First-principles data

formula & symmetry & method & average volume per atom [Å^3/atom] \\
\hline
Mg2ZnO3 & Cmc21 & rigid-ion Morse (force field) & 11.9 \\
Ge1 Mg4 Se8 Si1 & F$\bar{4}$3m, No. 216 & DFT-PBEsol & 22.4 \\
Mg3ZnSeS2Te & Pmm2 & DFT-PBEsol & 24.8 \\
Ga2Al3As3Sb2 & I-4m2 & hybrid DFT (HSE06) & 25.4 \\